Computed values

1. T-phase (P4mm) BaTiO3 (001) layer between two grounded Pt (001) contacts, 17 cation planes thick, ending in TiO2, fcc Pt strained to fit the film, abrupt single-domain model, with Hf in place of all the outermost cations at its top interface, polarized toward the top interface, reached by spontaneous reversal from the opposite polarity, at the interface that the polarization points toward: r2SCAN+rVV10 (remark: not checked against measurements) areal density of Hf(film)–Pt(electrode) contacts 25.4 per nm², length of the shortest contact between hafnium in the film and platinum in the electrode 2.93 Å, mean contact distance between the film's hafnium and the electrode's platinum atoms 2.93 Å